First-principles data

We ran r²SCAN on beta-Lu2Si2O7 (at 3 GPa) and found that its electron effective mass is 0.48 m_e.